Simulation summary

Formula, Symmetry, Case, Method, Remark, Result
cubic aluminum phosphide, -, "(110)-oriented surface, 9.7 Å slab", DFT (PBEsol), -, nearest-neighbor distance averaged over all atoms 2.343 Å; extent of the slab's atomic coordinates along the surface normal 8.098 Å; shortest interatomic distance d_min 2.319 Å
CsCl-type cesium iodide, -, "(110)-oriented surface, 9.9 Å slab", DFT (PBE), -, nearest-neighbor distance averaged over all atoms 4.000 Å; extent of the slab's atomic coordinates along the surface normal 6.570 Å; shortest interatomic distance d_min 3.970 Å
N3 Nb2 Ta1, "Amm2, #38", "(010)-oriented surface, 4.4 Å slab", DFT (PBEsol), -, nearest-neighbor distance averaged over all atoms 2.100 Å; extent of the slab's atomic coordinates along the surface normal 2.763 Å; shortest interatomic distance d_min 2.051 Å
Ag1 Al6 Co1 Cu2, "P3m1, #156", "(11-20)-oriented surface, 6.2 Å slab", DFT (PBEsol), -, nearest-neighbor distance averaged over all atoms 2.435 Å; extent of the slab's atomic coordinates along the surface normal 4.531 Å; shortest interatomic distance d_min 2.324 Å
Mn1 Rh1, "Pm-3m, #221", "(110)-oriented surface, 6.3 Å slab", DFT (PBEsol), -, nearest-neighbor distance averaged over all atoms 2.542 Å; extent of the slab's atomic coordinates along the surface normal 4.372 Å; shortest interatomic distance d_min 2.484 Å
Te4 Ti1 V1, "P2/m, #10", "sheet, 2-layer", PBE+D3(BJ), -, nearest-neighbor distance averaged over all atoms 2.711 Å; thickness between the outermost atoms 9.980 Å; average layer-to-layer distance 6.448 Å
CuPt-ordered InAlP2, R3m, "(11-20) surface, 10.1 Å film", DFT (PBE), -, nearest-neighbor distance averaged over all atoms 2.411 Å; extent of the slab's atomic coordinates along the surface normal 8.791 Å; shortest interatomic distance d_min 2.344 Å
antifluorite K2O, Fm-3m, "(110) surface, 6.7 Å film", r2SCAN meta-GGA, -, nearest-neighbor distance averaged over all atoms 2.676 Å; extent of the slab's atomic coordinates along the surface normal 4.553 Å; shortest interatomic distance d_min 2.630 Å
RuRh, C2, "(100) surface, 9.1 Å film", DFT (PBEsol), -, nearest-neighbor distance averaged over all atoms 2.564 Å; extent of the slab's atomic coordinates along the surface normal 7.784 Å; shortest interatomic distance d_min 2.500 Å
Mg1 O2 Zn1, "Pmc21, #26", "(010)-oriented surface, 16.8 Å slab", DFT (PBEsol), -, nearest-neighbor distance averaged over all atoms 1.945 Å; extent of the slab's atomic coordinates along the surface normal 14.94 Å; shortest interatomic distance d_min 1.891 Å
Hg1 I4 Mg1, "P21/m, #11", "sheet, 1 monolayer", PBE+D3(BJ), -, nearest-neighbor distance averaged over all atoms 2.775 Å; thickness between the outermost atoms 3.654 Å; unit-cell edge length a 4.319 Å; b lattice parameter 8.594 Å
trigonal tellurium, "P3121, #152", "(0001)-oriented surface, 5.9 Å slab", DFT (PBE), doubtful, nearest-neighbor distance averaged over all atoms 3.090 Å; shortest interatomic distance d_min 3.090 Å
La1 O6 Y3, "Cm, #8", "(010)-oriented surface, 3.7 Å slab", DFT (PBEsol), -, nearest-neighbor distance averaged over all atoms 2.147 Å; extent of the slab's atomic coordinates along the surface normal 3.162 Å; shortest interatomic distance d_min 2.077 Å
BiSbTe3, R3m, "sheet, 2 layers", PBE+D3(BJ), -, nearest-neighbor distance averaged over all atoms 3.057 Å; thickness between the outermost atoms 17.56 Å; average layer-to-layer distance 10.10 Å
zinc-blende InSb, F-43m, "(110) surface, 18.2 Å film", DFT-LDA, -, nearest-neighbor distance averaged over all atoms 2.784 Å; extent of the slab's atomic coordinates along the surface normal 16.54 Å; shortest interatomic distance d_min 2.767 Å
Br1 I1 K2, "P4/mmm, #123", "(110)-oriented surface, 11.9 Å slab", DFT (PBE), -, nearest-neighbor distance averaged over all atoms 3.494 Å; extent of the slab's atomic coordinates along the surface normal 9.456 Å; shortest interatomic distance d_min 3.375 Å
As3 Ga1 In2, "I-4m2, #119", "(100)-oriented surface, 8.4 Å slab", DFT (PBEsol), -, nearest-neighbor distance averaged over all atoms 2.542 Å; extent of the slab's atomic coordinates along the surface normal 6.928 Å; shortest interatomic distance d_min 2.446 Å
Al4 O8 Si1, "C2/m, #12", "(001)-oriented surface, 14.8 Å slab", DFT (PBE), -, nearest-neighbor distance averaged over all atoms 1.779 Å; extent of the slab's atomic coordinates along the surface normal 14.15 Å; shortest interatomic distance d_min 1.733 Å
silver selenide, "Cmcm, #63", "(100)-oriented surface, 4.6 Å slab", DFT (PBEsol), -, nearest-neighbor distance averaged over all atoms 2.476 Å; extent of the slab's atomic coordinates along the surface normal 3.757 Å; shortest interatomic distance d_min 2.458 Å
TiTa2Nb2N5, C2/m, "(100) surface, 10.4 Å film", DFT (PBEsol), -, nearest-neighbor distance averaged over all atoms 2.084 Å; extent of the slab's atomic coordinates along the surface normal 9.692 Å; shortest interatomic distance d_min 2.003 Å
Al12 Ta1, "Im-3, #204", "(001)-oriented surface, 3.8 Å slab", DFT (PBE), -, nearest-neighbor distance averaged over all atoms 2.720 Å; extent of the slab's atomic coordinates along the surface normal 2.746 Å; shortest interatomic distance d_min 2.702 Å
C2 Hf1 Zr1, "R-3m, #166", "(10-10)-oriented surface, 4.7 Å slab", DFT (PBEsol), -, nearest-neighbor distance averaged over all atoms 2.149 Å; extent of the slab's atomic coordinates along the surface normal 3.484 Å; shortest interatomic distance d_min 2.125 Å
Au2 Mg1 Pb1 Sn2, "R3m, #160", "(11-20)-oriented surface, 9.2 Å slab", DFT (PBEsol), -, nearest-neighbor distance averaged over all atoms 2.770 Å; extent of the slab's atomic coordinates along the surface normal 7.221 Å; shortest interatomic distance d_min 2.671 Å
A-type scandium oxide, -, "(0001)-oriented surface, 11.1 Å slab", DFT (PBEsol), -, nearest-neighbor distance averaged over all atoms 2.102 Å; extent of the slab's atomic coordinates along the surface normal 9.594 Å; shortest interatomic distance d_min 2.022 Å
cubic boron arsenide, "F-43m, #216", "(110)-oriented surface, 5.1 Å slab", DFT (PBE), -, nearest-neighbor distance averaged over all atoms 2.051 Å; extent of the slab's atomic coordinates along the surface normal 3.796 Å; shortest interatomic distance d_min 2.038 Å
pyrite-type gold diantimonide, -, "(001)-oriented surface, 13.6 Å slab", DFT (PBE), -, nearest-neighbor distance averaged over all atoms 2.767 Å; extent of the slab's atomic coordinates along the surface normal 11.63 Å; shortest interatomic distance d_min 2.741 Å
B2 In1 N4 Y1, "Cm, #8", "(010)-oriented surface, 4.3 Å slab", DFT (PBE), -, nearest-neighbor distance averaged over all atoms 1.623 Å; extent of the slab's atomic coordinates along the surface normal 3.625 Å; shortest interatomic distance d_min 1.302 Å
rock-salt InP, Fm-3m, "(001) surface, 8.2 Å film", DFT (PBEsol), -, nearest-neighbor distance averaged over all atoms 2.691 Å; extent of the slab's atomic coordinates along the surface normal 5.568 Å; shortest interatomic distance d_min 2.651 Å
Si3CGe2, I-4m2, "(100) surface, 9.1 Å film", DFT (PBEsol), -, nearest-neighbor distance averaged over all atoms 2.146 Å; extent of the slab's atomic coordinates along the surface normal 8.570 Å; shortest interatomic distance d_min 1.852 Å
In2 Sb2 Se1 Te5, "Cm, #8", "(010)-oriented surface, 6.4 Å slab", DFT (PBE), -, nearest-neighbor distance averaged over all atoms 2.754 Å; extent of the slab's atomic coordinates along the surface normal 4.967 Å; shortest interatomic distance d_min 2.492 Å
As1 K1 Na2 O4, "I-42m, #121", "(100)-oriented surface, 5.7 Å slab", r2SCAN meta-GGA, -, nearest-neighbor distance averaged over all atoms 1.933 Å; extent of the slab's atomic coordinates along the surface normal 4.546 Å; shortest interatomic distance d_min 1.672 Å
Pt, Fm-3m, "(111) surface, 16.0 Å film", DFT (PBE), -, nearest-neighbor distance averaged over all atoms 2.798 Å; extent of the slab's atomic coordinates along the surface normal 13.73 Å; shortest interatomic distance d_min 2.795 Å